DFT results

Formula & System & Method & Remark & Initial-state O 1s core-level shift (CLS) from the mean O binding energy in the defect-free film [eV] & O 1s binding energy shift in the initial-state approximation, relative to the same atom without the defect [eV] \\
\hline
amorphous In2O3 & O atom (bonded to 3 In; to 4 In without the defect; 2.45 Å from the defect) at an O vacancy holding one H (charge +1; as H on metal; the missing O was bonded to 3 In; nearest metals In at 1.6 Å, In at 2.2 Å, In at 2.4 Å, In at 3.1 Å and In at 3.8 Å) & DFT (r2SCAN) & not checked against measurements; a learned potential made the glass; includes a lasting rearrangement of the glass; without the cell's charged background, about 0.2 eV higher per unit of positive charge; with the core hole its sign may differ & -0.26 & -0.24 \\